A free-standing 0.44 nm diameter [100] nanowire of W in Im-3m (3 atoms per repeat) was studied in DFT (r2SCAN), where its fraction of bulk bonds broken in the ideal cut (bond cutoff 3.3 Å) equals 62 % and its undercoordinated atom fraction (as cut, before relaxation) equals 100 %.